Simulation summary

Formula; Space group; System; Theory; Remark; Result
a-HfO₂ on monolayer WS₂; -; "Hf atom (bonded to 5 O at 1.90 to 2.12 Å; 2.2 Å from the defect's centre; 5.2 Å into the amorphous HfO2 from the interface) at an O vacancy (charge +2; 3.2 Å into the amorphous HfO2 from the interface) in a stack"; r2SCAN ΔSCF on HSE06+D3(BJ) geometries; "atoms' shifts narrowly missed their lab check; one small model of the interface; the frozen core made Hf's shifts 21% too large in test molecules"; Hf 4f core-level shift relative to the same atom in the defect-free structure 0.77 eV
ordered Hf₀.₅Zr₀.₅O₂; Pc; oxygen-site fluorine paired with hafnium-site tungsten, polar orthorhombic phase, Hf and Zr in alternate (001) planes, charge -1, spin 1, on the O site with 2 Hf and 1 Zr at a mean 2.11 Å, about C1 symmetry, nucleus: O with 1 W at 2.05 Å, 1 Hf at 2.11 Å and 2 Zr at 2.13 to 2.22 Å, 2.05 Å from the atom with the most spin; PBEsol on HSE06 geometries; -; "isotropic ¹⁷O hyperfine constant A_iso 1.34 MHz; electron–nuclear dipolar coupling constant T for ¹⁷O (A∥ = A_iso + 2T) 2.55 MHz; ¹⁷O quadrupole coupling constant -1.79 MHz; spin-up minus spin-down electron count in the atom's Voronoi cell 0.070 electrons"
pristine Mo(110); -; "C atom (bonded to 3 H and C; one of 4 alike) of intact adsorbed Hf(NEtMe)4, coverage 0.65 per nm²"; r2SCAN+rVV10; -; "r(C-H) 1.09 Å; bond length d(C-C) 1.53 Å; height h above the top non-H atom of the adsorbate-free slab 4.3 Å"
amorphous Ga-Zn-O with Ga:Zn = 1:2; -; "O atom (bonded to 1 Ga and 3 Zn; 3.24 Å from the defect) at an O vacancy holding one H (charge +1; as H on metal; the missing O was bonded to 1 Ga and 3 Zn; nearest metals Ga at 1.8 Å, Zn at 2.3 Å, Zn at 2.4 Å, Zn at 2.5 Å and Zn at 3.6 Å)"; r2SCAN; "not checked against measurements; a learned potential made the glass; without the cell's charged background, about 0.2 eV higher per unit of positive charge; with the core hole its sign may differ"; "O 1s binding energy shift in the initial-state approximation, relative to the O mean in the pristine film 0.53 eV; O 1s BE shift (initial state only, same atom, defective minus pristine) 0.30 eV"
YF3(010); -; ligand transfer F* + TiCl4 → Cl* + TiFCl3, which hands Cl to a top Y atom (originally bonded to 8 F), 1.66 nm² cell; r2SCAN+rVV10; the saddle may be that of another motion; "difference in zero-point energy between the transition state and the adsorbed state (TS minus adsorbed) -0.01 eV; zero-point energy correction to the transition-state energy, relative to the separated reactants 0.02 eV"
α-cristobalite SiO2(101) with 4.9 single silanols per nm²; -; "band of the wag of CH2 bonded to C and Si (mixed with the rock of CH3 bonded to C; one mode per cell) at the reacting site after the step O-H* + Si(nPr)Cl3 → O-Si(nPr)Cl2* + HCl, 1.6 nm² cell"; r2SCAN+rVV10; the product may have lower forms; fraction of the band's vibrational character from the assigned motion 72 %
amorphous In-Zn-O with In:Zn = 5:1; -; "In atom (with a share of the trapped electrons; neighbours O at 2.16, 2.26, 2.28 and 2.29 Å; nearest metal In at 2.86 Å; 1.73 Å from the defect) at an O vacancy with one H 2.1 Å away (charge -1; as H on metal; the missing O was bonded to 3 In; the metals nearest to the vacant site are In at 1.7 Å, In at 1.8 Å, In at 2.2 Å, In at 3.6 Å and In at 3.9 Å)"; r2SCAN; "a learned potential made the glass; the structure isn't a minimum in HSE06; metals trap two of the electrons, and in HSE06 such forms are almost never as stable as charge +1"; additional s electron count in the atom's sphere compared with its defect-free value 0.13
CoSi₂; Fm3̄m; brittle cleavage along a (111) sheet of Nb solutes occupying Co lattice sites, fluorite-type structure, 2.05 Nb per nm² or 1 per 4 primitive cells of the plane, neutral cell, cut between atomic planes 1.53 Å apart, with Si outermost on both sides; r2SCAN+rVV10 on r2SCAN geometries; not checked against measurements; "W_sep(with Nb) − W_sep(pure) per Nb atom for rigid cleavage -0.51 eV; peak cohesive stress in unrelaxed cleavage, approximated by the stress at r2SCAN's peak-stress opening 30.0 GPa; relative change in maximum cleavage stress with respect to the pristine crystal, estimated at the separation where the r²SCAN traction peaks -5.7 %"
Si; -; substitutional germanium atom paired with the carbon interstitial, net spin 0 μB at charge 0 and 1 μB at charge -1; HISS; this method missed its lab check; "acceptor ionization energy (0/-) 1.26 eV; charge-state transition level (0/-) under the CBM 0.16 eV"
bare InP(110); -; etch step HF(g) → F (on 1 In) + H (on 1 P) (HF splitting its H-F bond, starting over In and P), 1.47 nm² cell; HSE06-D3(BJ)//r2SCAN+rVV10; its k-points omit Γ, so the gap may be too wide; "calculated E_gap (thin slab, incl. surface states, before reaction) 2.25 eV; vacuum-referenced highest occupied eigenvalue of the slab prior to the step -5.86 eV; energy of the lowest unoccupied state of the initial slab, referenced to vacuum -3.61 eV; calculated band gap of the thin slab at the transition state, including surface states 2.24 eV; calculated gap between the highest occupied and lowest unoccupied levels of the thin slab with adsorbed products, including surface states 2.24 eV"
COOH* on Rh(111) at an acac precoverage of 1.3 nm⁻²; -; 1.57 nm² cell, acac: acetylacetonate; r2SCAN+rVV10//rev-vdW-DF2; "the same calculation in rev-vdW-DF2 missed its lab check on clean surfaces; the slab's lower magnetic state isn't used; the clean surface's cell may differ in width"; change in adsorption energy relative to the clean surface (positive = weaker binding) -0.22 eV
hydroxylated m-ZrO₂(1̄11) with 4.5 bridging OH per nm²; -; reaction O-H* + ZnEt2 → O-ZnEt* + C2H6 (first ligand exchange), 1.33 nm² cell; rev-vdW-DF2//r2SCAN+rVV10; "r2SCAN+rVV10 missed its lab check on barriers; a higher saddle may lie on the way; a lower path may exist"; "energy barrier relative to the adsorbed reactants 0.97 eV; energy of the activated complex with the isolated reactants taken as zero -0.13 eV; activation barrier for the reverse reaction, starting from the adsorbed products 1.25 eV; overall barrier for reaction and desorption, taken as the largest uphill energy difference from any earlier to any later state 0.97 eV"
tetragonal rutile SnO₂; -; tin-site indium, charge 0, spin 1/2, about Cs symmetry, nucleus: Sn with 6 O at 2.04 to 2.08 Å, 4.89 Å from the atom with the most spin, mean of 2 alike; PBEsol on HSE06 geometries; the isotropic part lacks core polarization; "Fermi contact term of the ¹¹⁹Sn hyperfine interaction 23.6 MHz; A_dip(¹¹⁹Sn) (A∥ = A_iso + 2A_dip) -0.14 MHz"
Nb-for-Hf substitution in a monoclinic HfO₂(010) stack with Mo(110) electrodes on both sides; -; 2.4 Å from the electrode's outer plane at interface 1, at a site bonded to 1 Mo + 5 O, 9.4×10¹³ per cm²; LAK; "one site in one model; includes another atom's leaving its site; not checked against measurements"; formation energy at the electrode's Fermi level (against bcc Nb and hcp Hf) 2.00 eV
N diffusion along the coherent interface of Rh(111) with Ru(0001); -; matched at 1:1 surface cells, rotated by 0°, Ru strained by -0.6% and -0.6%; PBEsol; "the same calculation in r2SCAN missed its lab check; an idealized interface"; "migration activation energy Em of the N interstitial along [1̄01] 1.39 eV; migration activation energy Em of the N interstitial along [12̄1] 1.39 eV"
initially bare Pd(100), after adsorbing 13.2 Cl per nm²; -; 1.21 nm² cell; r2SCAN+rVV10; "a rebuilt layer, which a real surface needn't reach; its electronic state is in doubt; r2SCAN+rVV10's magnetism here may be an artefact"; "mean QTAIM charge of added chlorine bonded to 2 neighbouring Pd, with at least one such neighbour more than 0.6 Å above it -0.38 e; average bond distance r(Cl–Pd) for added Cl located more than 0.6 Å below the topmost of its 2 bonded Pd 2.346 Å"